Simulation summary

## reaction Ru(C2H5)Cp(CO)2* → Ru(CH3CH)Cp(CO)2* + H* on Ru(0001) precovered with 5.0 O per nm², surface cell area 1.59 nm²
rev-vdW-DF2 results
remark: this method missed its lab check on clean surfaces' barriers
E$_{TS}$ − E$_{IS}$, with the adsorbed reactant as initial state: 0.43 eV
E$_{TS}$ − E(gas-phase reactant): -1.75 eV
transition-state destabilisation relative to the clean surface, both energies referenced to the gas (positive = less stable): 0.77 eV

## the reaction CHC(O)CHC(C)O* → CC(O)CHC(C)O* + H* on Mo(111)
r²SCAN+rVV10//rev-vdW-DF2 results
remark: the same calculation in rev-vdW-DF2 missed its lab check
E$_{TS}$ − E$_{IS}$, with the adsorbed reactant as initial state: 0.96 eV